1. BaAgP [P63/mmc]: DFT-PBEsol crystallographic density D_x 6.11 g/cm³, N(E_F) 0.02 per eV per atom
2. InN (indium(III) nitride) [P63/mmc]: DFT (r2SCAN) crystallographic density D_x 8.32 g/cm³, energy relative to competing phases 452 meV atom⁻¹, atomization energy per atom 3.24 eV/atom, N(E_F) 0.15 per eV per atom; vs experiment: InN (P63mc): cohesive energy = 3.86 eV per atom (heats of formation); InN (wurtzite, P63mc): density = 6.88 g/cm³ (300 K)
3. rhombohedral double perovskite lanthanum nickel manganese oxide: DFT-PBE crystallographic density D_x 6.87 g/cm³, energy relative to competing phases -28 meV atom⁻¹, atomization energy per atom 6.03 eV/atom
4. HfCo2Zn [Fm-3m]: DFT (r2SCAN) crystallographic density D_x 11.07 g/cm³, energy relative to competing phases -8 meV atom⁻¹, atomization energy per atom 4.57 eV/atom, N(E_F) 0.43 per eV per atom
5. ThTe [Pnma]: DFT-PBE crystallographic density D_x 9.51 g/cm³, energy relative to competing phases 71 meV atom⁻¹, atomization energy per atom 5.37 eV/atom, N(E_F) 0.83 per eV per atom; vs experiment: ThTe (CsCl type, Pm-3m): density = 10.63 g/cm³ (X-ray density)
6. LiBaI3 [R-3c]: r2SCAN+rVV10 crystallographic density D_x 4.81 g/cm³, energy relative to competing phases 65 meV atom⁻¹, atomization energy per atom 3.38 eV/atom
7. HfAuAl [P63mc], no spin: DFT (r2SCAN) crystallographic density D_x 11.34 g/cm³, atomization energy per atom 5.03 eV/atom
8. Ti2ReTc [Fm-3m]: DFT (r2SCAN) crystallographic density D_x 10.61 g/cm³, energy relative to competing phases 27 meV atom⁻¹, atomization energy per atom 6.27 eV/atom, N(E_F) 0.71 per eV per atom
9. BaCu2As4 [Fddd]: r2SCAN+rVV10 crystallographic density D_x 6.10 g/cm³, energy relative to competing phases -5 meV atom⁻¹, atomization energy per atom 3.72 eV/atom, N(E_F) 0.24 per eV per atom
10. CdInCl3 [Pnma]: r2SCAN+rVV10 crystallographic density D_x 4.31 g/cm³, energy relative to competing phases -9 meV atom⁻¹, atomization energy per atom 2.85 eV/atom
11. CaMoO3 [P-1]: r2SCAN+U crystallographic density D_x 4.68 g/cm³, energy relative to competing phases 63 meV atom⁻¹; vs experiment: CaMoO3 (perovskite type, Pnma): density = 5.171 g/cm³ (X-ray cell volume)
12. ErCuGe [P63mc]: DFT-PBE crystallographic density D_x 9.04 g/cm³, energy relative to competing phases -58 meV atom⁻¹, N(E_F) 0.15 per eV per atom
13. VOF [P21/c]: r2SCAN+rVV10 crystallographic density D_x 4.41 g/cm³, energy relative to competing phases 18 meV atom⁻¹, atomization energy per atom 5.88 eV/atom, N(E_F) 0.33 per eV per atom; vs experiment: VOF (rutile, P42/mnm): density = 4.41 g/cm³ (X-ray density, X-ray cell)
14. NiZr2NbTe6 [P6322]: DFT (LDA) crystallographic density D_x 7.82 g/cm³, N(E_F) 0.77 per eV per atom
15. LuNi3 [R-3m]: DFT-PBE crystallographic density D_x 10.38 g/cm³, energy relative to competing phases -10 meV atom⁻¹, atomization energy per atom 5.04 eV/atom, N(E_F) 1.11 per eV per atom
16. Rb2MgSiS4 [Fddd]: r2SCAN+rVV10 crystallographic density D_x 2.58 g/cm³, energy relative to competing phases 58 meV atom⁻¹, atomization energy per atom 3.93 eV/atom
17. BaZnSb2 [I4/mmm]: DFT-PBE crystallographic density D_x 6.05 g/cm³, energy relative to competing phases 6 meV atom⁻¹, atomization energy per atom 2.71 eV/atom, N(E_F) 0.18 per eV per atom; vs experiment: density = 6.12 g/cm³ (SrZnBi2 type, single crystal, X-ray density, X-ray diffraction)
18. Cs3Li2F5 [Amm2]: DFT (r2SCAN) crystallographic density D_x 4.02 g/cm³, energy relative to competing phases 152 meV atom⁻¹, atomization energy per atom 3.79 eV/atom
19. CaMnOsGe2 [I-4m2]: DFT (r2SCAN) crystallographic density D_x 8.00 g/cm³, energy relative to competing phases 4 meV atom⁻¹, atomization energy per atom 4.66 eV/atom, N(E_F) 0.38 per eV per atom
20. FeCrO4 (ferrous chromate) [I-4m2]: r2SCAN+U crystallographic density D_x 2.04 g/cm³
21. B2SO6 [C2]: DFT (r2SCAN) crystallographic density D_x 3.02 g/cm³, energy relative to competing phases 74 meV atom⁻¹, atomization energy per atom 5.48 eV/atom
22. NaLiB3O [I4/mmm]: r2SCAN+rVV10 crystallographic density D_x 2.36 g/cm³, atomization energy per atom 5.04 eV/atom
23. LiLu2NbO6 [P21/c]: DFT (r2SCAN) crystallographic density D_x 7.84 g/cm³, energy relative to competing phases 51 meV atom⁻¹, atomization energy per atom 6.68 eV/atom
24. Mn2RuP2 [P-4m2]: DFT (r2SCAN) crystallographic density D_x 6.77 g/cm³, atomization energy per atom 4.44 eV/atom, N(E_F) 0.364 per eV per atom
25. LaPt2Si2 [I4/mmm]: DFT (r2SCAN) crystallographic density D_x 10.40 g/cm³, atomization energy per atom 6.06 eV/atom, N(E_F) 0.357 per eV per atom
26. AgAuF4 (silver tetrafluoroaurate) [P4/mcc]: DFT (r2SCAN) crystallographic density D_x 6.98 g/cm³, atomization energy per atom 2.87 eV/atom
27. Ba2ReTcO6 [P4/mmm]: DFT (r2SCAN) crystallographic density D_x 8.27 g/cm³, energy relative to competing phases 16 meV atom⁻¹, atomization energy per atom 5.85 eV/atom
28. Na5VO4F2 [P21]: DFT (r2SCAN) crystallographic density D_x 2.58 g/cm³, atomization energy per atom 4.44 eV/atom
29. CsPbO(CO3) [P-6]: DFT (r2SCAN) crystallographic density D_x 5.71 g/cm³, energy relative to competing phases 88 meV atom⁻¹, atomization energy per atom 4.68 eV/atom, N(E_F) 0.07 per eV per atom
30. Mn(OH)3·H2O [Pc]: r2SCAN+rVV10 crystallographic density D_x 2.94 g/cm³, energy relative to competing phases 40 meV atom⁻¹, atomization energy per atom 3.96 eV/atom
31. Gd2Ta9Os9 [I4/m]: DFT (r2SCAN) crystallographic density D_x 17.99 g/cm³, atomization energy per atom 7.91 eV/atom, N(E_F) 0.62 per eV per atom
32. Zr2Fe3Ga [R-3m]: DFT-PBE crystallographic density D_x 7.78 g/cm³, energy relative to competing phases 23 meV atom⁻¹, atomization energy per atom 5.33 eV/atom, N(E_F) 0.70 per eV per atom